Simulation summary

Calculations on the gas-phase reaction TiEt(OMe)3 → Ti(OMe)3 + Et with a collision-limit estimate on ωB97M(2)//PBE0-D3(BJ) (remark: not checked against measurements) yield a log10 of an upper bound on the high-pressure rate constant in s⁻¹ (200 °C) of -4.7, a log10 of an upper bound on the high-pressure rate constant in s⁻¹ (300 °C) of -0.3 and a log10 of an upper bound on the high-pressure rate constant in s⁻¹ (400 °C) of 2.7.
Calculations on AlHI2* dissociation to AlI2* + H* on the (110) face of Al-terminated D0₂₃ (ZrAl3-type) ZrAl3 with r2SCAN+rVV10//rev-vdW-DF2 (remark: this method puts whole depositions too far uphill) yield a reaction energy (each species adsorbed separately) of 0.19 eV.
With transition-state theory on RPBE with r2SCAN+rVV10's prefactor, we obtain for a single Zn adatom at an A step (with a square microfacet) of Cu(111) (remark: the same calculation in r2SCAN+rVV10 missed its lab check on barriers) a rate per path of descending the step by a hop (25 °C) of 5.8e+09 s⁻¹, a rate per path of descending the step by a hop (100 °C) of 1.9e+10 s⁻¹ and a rate per path of descending the step by a hop (250 °C) of 7.6e+10 s⁻¹.
Calculations on the band of the Ge-H stretch of GeH bonded to three Si (one mode per cell) at the reacting site after the step O-H* + MoO2Cl2 → O-MoO2Cl* + HCl on Si0.5Ge0.5(100) with OH on the Si atom and H on the Ge atom of every dimer, alternating sides along the row (1.2 nm² surface cell) with rev-vdW-DF2 (remark: one random arrangement of the alloy; the product may have lower forms) yield a harmonic wavenumber of 2005 cm-1.
With rev-vdW-DF2, we obtain for O at a subsurface interstitial site of the Co/Si-terminated CoSi2(110) surface (O coverage 4.9 atoms/nm² (4 per cell), most weakly bound atom at its most stable site 2.15–4.3 Å below the surface, the rest staying adsorbed) a height of O above the clean surface's top atoms of -2.76 Å, a distance from O to the nearest Si of 1.70 Å, a distance from O to the nearest Co of 1.97 Å, a distance from O to the nearest other O of the layer of 4.32 Å and a Bader charge of O of -1.56 e.
Calculations on gaseous Nb(CH3C(O)O)F4 with ωB97X-D3(BJ) yield a dipole moment of 3.57 D.
Calculations on a defect pair of Be on the Si site and F on the C site in 4H-SiC (lowest-energy structure taken separately for each charge) with r²SCAN (remark: not checked against measurements) yield a transition level above valence band (+1/-1) of 1.56 eV, a pressure coefficient of the transition level's height above the valence band (+1/-1) of 2 meV/GPa and a pressure coefficient of the transition level's depth below the conduction band (+1/-1) of 0 meV/GPa.
Calculations on K diffusion by exchange with a vacancy in cubic Ru1 Ti1 (Pm-3m) (on the Ru sublattice, in a pair with one Ru vacancy) with optB86b-vdW on r2SCAN geometries (remark: the same calculation in r2SCAN missed its lab check) yield an activation energy of diffusion at a fixed vacancy concentration of 3.43 eV.
With r2SCAN on HSE06 geometries, we obtain for a defect pair of W on the Hf site and a Hf monovacancy in Hf1 O4 Zr1 (Pc) (polar orthorhombic phase, Hf and Zr in alternate (001) planes, charge -3, spin 1/2, about C1 symmetry, nucleus: Zr with 7 O at 2.03 to 2.26 Å, 3.42 Å from the atom with the most spin) (remark: hardly checked against measurements for such a metal; the isotropic part is numerically unsure by about 3 MHz; the isotropic part lacks core polarization; in a test radical the isotropic part was over 25% off the all-electron value) an isotropic ⁹¹Zr hyperfine coupling a of -5.77 MHz.
With B2GP-PLYP-D3(BJ)//ωB97X-D3(BJ), we obtain for gaseous AuCl2 (name: gold dichloride) (remark: this method's mean absolute error is over its lab check's limit) an adiabatic electron affinity of 4.47 eV.
With ωB97M-V/SMD//B3LYP-D4, we obtain for TS2 for Sn–O bond cleavage in Sn(OH)3-OSn(OH)3 (SnO2 cluster model) by aqueous HF2⁻ (3 further explicit waters, etchant at 1 mol/L, a path on which the metal first binds the new group; at this point: Sn-F forms) a Sn-O Wiberg bond order (bond to the leaving group) of 0.40, an intrinsic atomic orbital charge on the central Sn of 2.01 e, an intrinsic atomic orbital charge on the leaving O of -0.86 e and a Sn-F Wiberg bond order (forming bond) of 0.07.
With HSE06 on r2SCAN geometries, we obtain for an O atom (bonded to 1 Ga and 3 Zn; 2.74 Å from the defect) at an O vacancy with one H 3.8 Å away (charge -1; as H on metal; the missing O was bonded to 2 Ga and 1 Zn; the metals nearest to the vacant site are Zn at 1.7 Å, Ga at 1.8 Å, Zn at 2.1 Å, Zn at 2.4 Å and Zn at 2.8 Å) in amorphous Ga-Zn-O with Ga:Zn = 1:2 (remark: such values missed their lab check; a learned potential made the glass; metals trap two of the electrons, and in HSE06 such forms are almost never as stable as charge +1; the sign means little, as η is near 1) a quadrupole coupling C_Q of ¹⁷O of 1.04 MHz.
Calculations on a cell of 16 MgO formula units in the NaCl structure with 2 Zn substituting for Mg (one quasi-random cell, stress-free, space group Fmmm, pseudocubic axes a ≤ b ≤ c, single domain at 0 K and fixed strain) with PBEsol (remark: not checked against measurements; r2SCAN+rVV10 misses the rise in permittivity seen in real (Be,Mg)O films) yield a permittivity between fields of ±1 MV/cm (along c) of 11.4, a polarization induced by 1 MV/cm (along c) of 0.92 μC/cm² and an energy density stored at 1 MV/cm (along c) of 0.46 J/cm³.
With PBEsol, we obtain for diffusion of the pair of substitutional B and a vacancy on Si sites along the (110) twin boundary in MnP-type NiSi (remark: not checked against measurements; a path might leave an antisite behind) a migration barrier (along [001]) of 1.32 eV, a migration barrier (along [1-10]) of 1.32 eV, a migration barrier in the easiest direction minus the bulk's of 0.39 eV and a migration barrier in the easiest direction minus the bulk's, plus the segregation energy of -0.67 eV.
Calculations on Na on the Sn site in α-SnO (charge -1, atom: O with 3 Sn at 2.13 to 2.16 Å and 1 Na at 2.30 Å, 2.3 Å from the defect) with HSE06 ΔSCF on r2SCAN geometries (remark: such values missed their lab check) yield a core-level O 1s binding-energy shift (relative to the perfect crystal) of -0.50 eV.
Calculations on a molecule of N2 occupying an interstice in an amorphous oxide of Ga and Zn in the atomic ratio 1:5 (mean across sites adjacent to voids) with HSE06 + transition-state theory with r2SCAN prefactors (remark: a learned potential made the glass; not checked against measurements; a lower hop is often missed; one hop doesn't show how mobile it is) yield a log10 of the lowest-barrier hop's rate per second (charge 0, N2 moves to another place, at 100 °C) of -7.6, a log10 of the lowest-barrier hop's rate per second (charge 0, N2 moves to another place, at 250 °C) of -1.7 and a log10 of the lowest-barrier hop's rate per second (charge 0, N2 moves to another place, at 400 °C) of 1.5.
Calculations on a defect pair of Al on the Ge site and Si on the Ge site in rutile GeO2 (charge -1, C2v symmetry, atom: the defect's Si, with 6 O as neighbours) with PBEsol at r2SCAN's lattice yield a single-atom (Einstein) wavenumber (stiffest axis, with all other atoms held) of 566 cm-1.
With rev-vdW-DF2, we obtain for Ga-substituted ScSi(010) (Sc-terminated, one Sc → Ga, site depth 2.6 Å) (axes labelled so that c < a < b) (remark: this method missed its lab check on pure metals; run without spin, though it may be magnetic) a substitution energy (Ga taken from gaseous GaH3 minus 3/2 H2, Sc returned to solid Sc) of 1.30 eV.
With PBEsol on HSE06 geometries, we obtain for a defect pair of C on the Al site and F on the O site in alpha-Al2O3 (R-3c) (charge +3, spin 1/2, about C1 symmetry, nucleus: Al with 6 O at 1.83 to 2.00 Å, 1.88 Å from the atom with the most spin) a net spin on the atom (in its Voronoi cell) of -0.005 electrons.
With r2SCAN+rVV10, we obtain for a C atom (bonded to 3 H and C; one of 4 alike) of intact adsorbed Si(OEt)4 on clean TiN(100) surface (surface concentration Γ = 0.86 nm⁻²) a bond length C-H of 1.09 Å, a bond length C-C of 1.52 Å and a height above the adsorbate-free surface's top heavy atom of 3.3 Å.
With r2SCAN+rVV10, we obtain for hexagonal S2 W1 (P6_3/mmc) (2H polytype, pure shear stress on the (10-10) plane in the [-12-10] direction) (remark: past the first instability in r2SCAN+rVV10) a lowest phonon frequency (over a small supercell's wavevectors without the translations, negative if imaginary, at 14% shear strain) of 0.62 THz, a lowest phonon frequency (over a small supercell's wavevectors without the translations, negative if imaginary, at 17.5% shear strain) of 0.56 THz and a lowest phonon frequency (over a small supercell's wavevectors without the translations, negative if imaginary, at 21% shear strain) of 0.42 THz.
With LDA, we obtain for the 8-formula-unit BaZrO3 perovskite supercell with 1 Mg substituted for Ba (stress-free, space group Amm2, pseudocubic axes a ≤ b ≤ c) (remark: not checked against measurements) a lattice constant a of 4.106 Å, a lattice constant b of 4.146 Å, a lattice constant c of 4.146 Å, a volume per formula unit of 70.57 Å³, a mean bond angle at the anions that join octahedra of 165.6 degrees and a largest deviation of a cell angle from 90° of 0.8 degrees.
Calculations on CH3 adsorbed on Al-terminated γ-TiAl(110) precovered with 4.4 N(CH3)2 per nm² (supercell area of 1.37 nm²) with optB88-vdW//rev-vdW-DF2 (remark: the same calculation in rev-vdW-DF2 missed its lab check on clean surfaces) yield an adsorption energy (negative if bound) of -1.77 eV and a change in adsorption energy from the clean surface (positive if weaker) of 0.12 eV.
Calculations on a defect pair of Cu on the Ga site and Te on the As site in cubic GaAs (charge -1, atom: Te with 1 Cu at 2.56 Å and 3 Ga at 2.64 Å, part of the defect) with r²SCAN yield a Bader charge of Te (ground state) of -0.43 e.
With HSE06 on r2SCAN geometries, we obtain for In interstitial in a-Zr2Al2O7 (most stable site in each amorphous cell, cell-averaged) (remark: not checked against measurements; a learned potential made the glass; charge or spin leaves the guest in some cells) a transition level above valence band (+1/0) of 4.42 eV.
Calculations on Os on the Si site in β-Si3N4 (P6_3/m) (charge -1, spin 1/2, about Cs symmetry, nucleus: Si with 4 N at 1.67 to 1.73 Å, 3.15 Å from the atom with the most spin) with DD-PBE0 on HSE06 geometries yield a net spin on the atom (in its Voronoi cell) of 0.007 electrons.
Calculations on an isolated Co adatom at the B-type step (triangular microfacet) on Ni(111) with RPBE (remark: the same calculation in r2SCAN+rVV10 missed its lab check on metal adatoms; one such structure, met by chance) yield an adsorption energy from the free atom, once it has entered or rearranged the surface of -3.823 eV.
With RPBE//r2SCAN+rVV10, we obtain for the reaction O-HfCl3* + H2O → O-HfCl2(OH)* + HCl (co-reactant's ligand exchange; following O-H* + HfCl4 → O-HfCl3* + HCl; the grafted Hf is bonded to one O and one OH of the surface) on amorphous InGaZnO4 surface bearing 6.9 OH groups per nm² (1.16 nm² supercell) (remark: r2SCAN+rVV10 missed its lab check on barriers; a higher saddle may lie on the way; one patch of a glass that a learned potential made; other bonds change too; the reference surface relaxed to a lower form; the saddle may be that of another motion) an activation barrier (largest rise from a minimum to a saddle) of 1.17 eV, a transition-state energy (relative to the separated reactants) of 0.57 eV and an overall barrier (largest rise from any state to a later one, desorption included) of 1.17 eV.
Calculations on a parallel bilayer of H-WTe2 on HfS2 in AbC AbA stacking (stacking notation starts at the bottom, capitals mark anions, common in-plane lattice imposed on the layers) with optB86b-vdW (remark: not checked against measurements; rough, as the gap is nearly or fully closed) yield an electrostatic potential step (vacuum above minus below) of 481.9 mV, an interlayer shear mode of rigid layers of 15.1 cm-1 and an interlayer breathing mode of rigid layers of 27.3 cm-1.
Calculations on a Zn atom (bonded to 4 O; 2.54 Å from the defect) at interstitial H (charge +1; as a hydroxyl; nearest metals Zn at 2.4 Å, Zn at 2.5 Å, Zn at 2.5 Å, Zn at 2.6 Å and In at 2.7 Å) in amorphous In-Zn oxide (In:Zn = 1:5) with LAK on r2SCAN geometries (remark: such values missed their lab check; a learned potential made the glass) yield a quadrupole coupling C_Q of ⁶⁷Zn of 15.0 MHz.
Calculations on N on O's site near the interface of amorphous Al2O3 on amorphous InGa3Zn2O8 (0.2 Å into the amorphous InGa3Zn2O8 from interface 1, at a site bonded to 1 Al + 1 Ga + 1 Zn) with TASK (remark: one site in one model; the glass itself may hold the carrier; a nearby site is lower; a lower state of another sort isn't counted; includes a wider rearrangement of the stack; not converged with the cell's size; the same calculation in HSE06 missed its lab check) yield a transition level above valence band of amorphous InGa3Zn2O8 (+4/+3) of 0.25 eV.
With r²SCAN, we obtain for hydrogen interstitial (H_i) in amorphous In-Sc oxide with In:Sc = 5:1 (charge state +1, H forms a hydroxyl on an O with two In neighbours (2.13, 2.17 Å), nearest other O 1.98 Å from H) (remark: a learned potential made the glass; this method's wavenumbers just missed their lab check) a harmonic O-H stretch wavenumber of 3502 cm-1, a O-H bond length of 0.980 Å and a Bader charge of H of 0.62 e.